First-principles data

rev-vdW-DF2//r²SCAN+rVV10 gives the reaction CoCp2 → C10H9Co* + H* (by C-H scission, with the H going to the surface's N; CoCp2 = bis(cyclopentadienyl)cobalt) on bare TiN(100) (1.16 nm² cell) (remark: not checked against measurements) a reaction energy to the adsorbed products, relative to the separated reactants of 0.13 eV. optB88-vdW//r²SCAN+rVV10 gives the reaction O-H* + CoCp(CO)2 → O-Co(CO)2* + CpH (CoCp(CO)2 = dicarbonyl(cyclopentadienyl)cobalt) at a full inhibitor layer of bis(dimethylamino)dimethylsilane (bound by SiMe2(NMe2)2 + H* → SiC4H12N* + C2H7N; 2.1 per nm²), less one molecule per cell, on amorphous SiO2 with 4.1 OH per nm² (1.45 nm² cell) (remark: not checked against measurements; one patch of a glass that a learned potential made; the reference layer relaxed to a lower form; the slab has a lower form) a ΔE‡ relative to the separated reactants of 1.13 eV, a barrier height measured from the adsorbed state of 2.00 eV, a shift of the transition-state energy by the inhibitor, inhibited less uninhibited surface, each at its best site of 0.34 eV, a reaction energy to the adsorbed products, relative to the separated reactants of 0.21 eV and a reaction energy from the separated reactants to the separated products of 0.94 eV. r²SCAN+rVV10 gives dimethylbis(methylcyclopentadienyl)hafnium adsorbed on a full inhibitor layer of (dimethylamino)trimethylsilane (bound by SiMe3(NMe2) → SiC5H14N* + ½ H2; 2.0 per nm²), less one molecule per cell, on bare W(110) (1.48 nm² cell) (remark: not checked against measurements) a non-dissociative adsorption energy (negative if bound) of -1.92 eV. HSE06-D3(BJ)//r²SCAN+rVV10 predicts that tetrakis(dimethylamido)hafnium adsorbed on a full inhibitor layer of 1,2-ethanedithiol (bound by ethanedithiol + OH* → C2H5S2* + H2O; 3.3 per nm²) on amorphous HfO2 with 6.7 OH per nm² (1.19 nm² cell) (remark: not checked against measurements; one patch of a glass that a learned potential made) has a non-dissociative adsorption energy (negative if bound) of -0.91 eV.